DFT results

crystal  symmetry  method  result
Na3PaS6Ti2  C2/m, no. 12  r²SCAN  electric field gradient (EFG) V_zz at titanium nuclei -2.47 ×10²¹ V/m²; η of the EFG at Ti 0.94; magnitude of C_Q(Ti) 14.8 MHz; highest-frequency Ti NQR line 2.86 MHz
Cu7Mg  Fm-3m, no. 225  r²SCAN  electric field gradient (EFG) V_zz at magnesium nuclei 0.00 ×10²¹ V/m²
Ca3Ag2Au  Cmmm  r²SCAN  electric field gradient (EFG) V_zz at silver nuclei -0.82 ×10²¹ V/m²; η of the EFG at Ag 0.58
B6Ti2Zr  P6/mmm, no. 191  r²SCAN  electric field gradient (EFG) V_zz at zirconium nuclei 3.20 ×10²¹ V/m²; η of the EFG at Zr 0.00; magnitude of C_Q(Zr) 13.6 MHz; highest-frequency Zr NQR line 4.09 MHz; electric field gradient (EFG) V_zz at titanium nuclei 2.49 ×10²¹ V/m²; η of the EFG at Ti 0.00
N2PtSr2  I4/mmm, no. 139  r²SCAN  electric field gradient (EFG) V_zz at strontium nuclei 4.23 ×10²¹ V/m²; η of the EFG at Sr 0.08; magnitude of C_Q(Sr) 31.2 MHz; highest-frequency Sr NQR line 5.20 MHz; electric field gradient (EFG) V_zz at nitrogen nuclei -2.64 ×10²¹ V/m²; η of the EFG at N 0.06
MgO3V  Cmcm, no. 63  r²SCAN+U  electric field gradient (EFG) V_zz at magnesium nuclei -0.187 ×10²¹ V/m²; η of the EFG at Mg 0.09; magnitude of C_Q(Mg) 0.902 MHz; highest-frequency Mg NQR line 0.270 MHz; electric field gradient (EFG) V_zz at vanadium nuclei 7.82 ×10²¹ V/m²; η of the EFG at V 0.06
Au3TiTe4  P-43m  r²SCAN+rVV10  electric field gradient (EFG) V_zz at titanium nuclei 0.00 ×10²¹ V/m²; electric field gradient (EFG) V_zz at tellurium nuclei -20.5 ×10²¹ V/m²; η of the EFG at Te 0.00
Cl6KScZn  P-31c, no. 163  r²SCAN+rVV10  electric field gradient (EFG) V_zz at chlorine nuclei -6.37 ×10²¹ V/m²; η of the EFG at Cl 0.52; magnitude of C_Q(Cl) 12.6 MHz; highest-frequency Cl NQR line 6.57 MHz
Ac2BaMn2O7  I4/mmm, no. 139  r²SCAN+U  electric field gradient (EFG) V_zz at barium nuclei 6.39 ×10²¹ V/m²; η of the EFG at Ba 0.00; magnitude of C_Q(Ba) 36.5 MHz; highest-frequency Ba NQR line 18.2 MHz; electric field gradient (EFG) V_zz at manganese nuclei 1.77 ×10²¹ V/m²; η of the EFG at Mn 0.00
Pd4SnTiZn2  P4/mmm, no. 123  r²SCAN  electric field gradient (EFG) V_zz at titanium nuclei 0.55 ×10²¹ V/m²; η of the EFG at Ti 0.00; magnitude of C_Q(Ti) 3.28 MHz; highest-frequency Ti NQR line 0.703 MHz; electric field gradient (EFG) V_zz at palladium nuclei 2.85 ×10²¹ V/m²; η of the EFG at Pd 0.17
PdRh4V3  Pmma, no. 51  r²SCAN  electric field gradient (EFG) V_zz at palladium nuclei -4.86 ×10²¹ V/m²; η of the EFG at Pd 0.20; magnitude of C_Q(Pd) 77.6 MHz; highest-frequency Pd NQR line 23.1 MHz
BaCa2In4Sr  R-3m, no. 166  r²SCAN  electric field gradient (EFG) V_zz at barium nuclei -0.20 ×10²¹ V/m²; η of the EFG at Ba 0.00; magnitude of C_Q(Ba) 1.15 MHz; highest-frequency Ba NQR line 0.577 MHz; electric field gradient (EFG) V_zz at strontium nuclei -0.18 ×10²¹ V/m²; η of the EFG at Sr 0.00